DFT results

Compound; Symmetry; System; Functional; Remark; Result
tetragonal (P42/nmc) ZrO2 with Ca on 3.12% of the cation sites and compensating vacancies on 1.56% of the O sites; -; clamped to the polar phase's (111) plane at 0% biaxial strain, in its own lowest orientation, one quasi-random Zr31CaO63 cell; PBEsol; not checked against measurements; "short lattice constant of the pseudocubic cell 5.083 angstrom; pseudocubic lattice parameter bpc, with apc ≤ bpc ≤ cpc 5.084 angstrom; longest pseudocubic axis 5.182 angstrom"
diamond-cubic germanium; -; substitutional As impurity, charge state +1, free-carrier scattering neglected, defect concentration 1 × 10²⁰ cm⁻³, T = 300 K, RTA; PBEsol (partly with r2SCAN force constants) + T-matrix and Boltzmann transport; "the same calculation in r2SCAN missed its lab check on dopants that give free carriers; the host's gap nearly or wholly closes in this functional"; "frequency up to which the spectral thermal conductivity integrates to 50% of κ_lat 1.3 THz; MFP below which phonons contribute 50% of the lattice thermal conductivity 470 nm"
the gas-phase reaction HfCp2Cl2 + B(OH)(OSiH3)2 → Hf(OB(OSiH3)2)Cp2Cl + HCl; -; "second reactant: a molecular model of boron's hydroxyl; surface modeled: silica"; ωB97M-V//ωB97X-D3(BJ); not checked against measurements; "ΔH_rxn at 298 K 17.1 kJ/mol; reaction Gibbs energy ΔrG at 100 °C and 1 bar 30.4 kJ/mol; reaction Gibbs energy ΔrG at 200 °C and 1 bar 34.9 kJ/mol; reaction Gibbs energy ΔrG at 300 °C and 1 bar 39.4 kJ/mol; reaction Gibbs energy ΔrG at 400 °C and 1 bar 44.0 kJ/mol"
monoclinic hafnium dioxide; No. 14; substitutional Au on the Hf site, net magnetization 0 μB (q = +1), 1 μB (q = 0), metastable geometry for q = 0; r2SCAN + one-dimensional multiphonon theory with HSE06 coupling; "one charge is never the lowest (negative U); from an extrapolated curve; other routes probably dominate; such values missed their lab check badly, and real capture can be far faster"; direct multiphonon electron capture cross-section at 300 K, charge state +1 2.4e-24 cm²
isolated TiO₂(101) slab of 4 cation layers cleaved from bulk anatase (I41/amd); -; bare slab subjected to a biaxial strain of +2%; one-shot HSE06 on r2SCAN+rVV10 orbitals and geometries; not checked against measurements; E_surf (mean of both faces, relative to the equally strained crystal) 0.63 J/m^2
(0001) face of beta-Si₃N₄ covered with 6.0 OH and 6.0 NH per nm²; -; ordered monolayer of the silanetriol C18H40O3Si (O-H* + R-Si(OH)3 → O-Si(OH)2R* + H2O, R = octadecyl), grafting density 2 molecules/nm², 1 per simulation cell; rev-vdW-DF2; "not checked against measurements; the silanes aren't cross-linked"; "ΔE_rxn per molecule (vs uncoated surface + gas, negative if favourable) -2.05 eV; monolayer formation energy per unit area from the uncoated surface and the gas (negative if favourable) -4.1 eV/nm²"
gallium zinc oxide (amorphous, 1 Ga per 2 Zn); -; "O atom (bonded to 4 Zn; 3.08 Å from the defect) at an O vacancy holding one H (charge +1; as H on metal; the missing O was bonded to 4 Zn; nearest metals Zn at 1.8 Å, Zn at 2.0 Å, Zn at 2.5 Å, Zn at 3.0 Å and Ga at 3.0 Å)"; HSE06 on r2SCAN geometries; "such values missed their lab check; a learned potential made the glass"; ¹⁷O C_Q -2.30 MHz
Si(100)-(2×1) passivated with one F per dimer atom (two per dimer); -; "etch step F2(g) → F (on a further Si and a further Si) + F (on a further Si), with the surface's Si-Si parted (the first reaction of F2 near the Si-Ge back bond of (*Ge)SiF3; once the site has reacted with 2 F2; Ge in place of two of the site's Si neighbours), 1.18 nm^2 surface supercell"; HSE06-D3(BJ)//r2SCAN+rVV10; not checked against measurements; "E_ads before reaction (negative = bound) -0.05 eV; product energy with respect to the separated reactants -5.47 eV"